Calculated properties

α-cristobalite SiO2(101) surface with 4.9 NH2/nm², band of the scissor of NH2 bonded to Si (the higher in wavenumber of 2 such; 4 modes per cell), supercell cross-section 1.6 nm² by r2SCAN+rVV10 (remark: such values missed their lab check in r2SCAN+rVV10; one of several forms of this termination) -> intensity-weighted ⟨ν̃_harm⟩ 1597 cm^-1, harmonic vibrational frequency upon H-to-D isotopic substitution 1195 cm^-1
reduced-density amorphous InGaZnO4 (ρ = 5.24 g cm⁻³), O atom (bonded to 1 In, 1 Ga and 1 Zn at 1.80 to 2.05 Å), quenched sample no. 4, free of defects by r2SCAN with semicore states (remark: such values missed their lab check; a learned potential made the glass) -> nuclear quadrupole coupling constant C_Q of ¹⁷O -5.37 MHz
aqueous [MoO3F2(H2O)]²⁻, octahedral, singlet by B3LYP-D4/C-PCM with 12 explicit outer waters -> Mo–F bond length (avg.) 2.103 angstrom, average Mo–O(oxo) bond length 1.749 angstrom, d_avg(Mo–OH₂) 2.336 angstrom, number of hydrogen bonds donated to outer-sphere water molecules 2, number of H-bonds accepted from outer-shell waters 9
the reaction Ru(Me-amd)(CO)* → Ru(CO)* + Me-amd* on Ru(0001), Me-amd: N,N'-dimethylacetamidinate by harmonic transition-state theory on rev-vdW-DF2 (remark: this method missed its lab check on barriers) -> lg(k_fwd/s⁻¹) at 200 °C 8.0, lg(k_fwd/s⁻¹) at 300 °C 8.9, lg(k_fwd/s⁻¹) at 400 °C 9.6, base-10 logarithm of the per-site reverse rate constant in s⁻¹ at 300 °C and unit coverages 10.6